Calculated properties

rhodium silicide (Pnma), P bound to the Rh vacancy, 5 Rh and 3 Si around P, with one Si hop giving V_Si + Si_Rh by PBEsol on rescaled r2SCAN geometries (remark: not checked against measurements; the lowest interstitial has a host atom off its site, which may take a high barrier to reach; in the undisturbed crystal it would dissolve less, bind to vacancies more strongly and perhaps move faster) => binding energy of interstitial P to the vacancy (positive if they attract, without zero-point energy) 2.68 eV, binding energy of interstitial P to the vacancy (positive if they attract, with zero-point energy from r2SCAN) 2.68 eV
trinickel silicide (Pm$\bar{3}$m), P bound to the Si vacancy, P adjacent to 12 Ni by RPBE on rescaled r2SCAN geometries (remark: not checked against measurements; the small cell strains the interstitial, raising its energy) => binding energy of interstitial P to the vacancy (positive if they attract, without zero-point energy) 5.12 eV, binding energy of interstitial P to the vacancy (positive if they attract, with zero-point energy from r2SCAN) 5.16 eV
OsAl (Pm-3m), P trapped at a vacancy of Os, P next to 7 Os and 4 Al, one Al atom moved from its own site to a site of Os by DFT (r2SCAN) (remark: not checked against measurements) => binding energy of interstitial P to the vacancy (positive if they attract, without zero-point energy) 4.86 eV, binding energy of interstitial P to the vacancy (positive if they attract, with zero-point energy) 4.91 eV
TiSi2 (Cmcm), P trapped at a vacancy of Si, the lowest of the inequivalent Si sites, P next to 2 Si and 6 Ti by r2SCAN+rVV10 on rescaled r2SCAN geometries (remark: not checked against measurements; the lowest interstitial has a host atom off its site, which may take a high barrier to reach; in the undisturbed crystal it would dissolve less, bind to vacancies more strongly and perhaps move faster) => binding energy of interstitial P to the vacancy (positive if they attract, without zero-point energy) 5.35 eV, binding energy of interstitial P to the vacancy (positive if they attract, with zero-point energy from r2SCAN) 5.35 eV
titanium monosilicide (Pnma), P bound to the Si vacancy, 2 Si and 7 Ti around the phosphorus atom by RPBE on rescaled r2SCAN geometries (remark: not checked against measurements) => binding energy of interstitial P to the vacancy (positive if they attract, without zero-point energy) 5.71 eV, binding energy of interstitial P to the vacancy (positive if they attract, with zero-point energy from r2SCAN) 5.72 eV